Compound	System	Functional	Remark	Transition level above valence band of Si (+2/+1) [eV]
H-decorated P_Si near the (001) Si–SiO₂ interface	2.7 Å from interface 1 on the Si side	DFT (r2SCAN)	one site in one model; a metastable level in HSE06; includes a wider rearrangement of the stack; its depth differs with its charge; the same calculation in HSE06 missed its lab check	0.13